First-principles data

## clean Mo(110) vs. amorphous SiO$_2$ with 4.1 OH/nm², initial uptake of triethylaluminium with no inhibitor, precursor supplied at 10 Pa
transition-state theory on optB88-vdW//r2SCAN+rVV10 (no better than guessing on published processes) results
remark: r2SCAN+rVV10 missed its lab check on sticking probabilities; first steps on ideal surfaces, not a film's selectivity; one patch of a glass that a learned potential made; the slab has a lower form; this approach missed its lab check on selectivity; uptake on Mo(110) may be too high
base-10 logarithm of the uptake rate on Mo(110) relative to SiO$_2$ at 150 °C: 0.0
base-10 logarithm of the uptake rate on Mo(110) relative to SiO$_2$ at 250 °C: 0.0
base-10 logarithm of the uptake rate on Mo(110) relative to SiO$_2$ at 350 °C: 0.0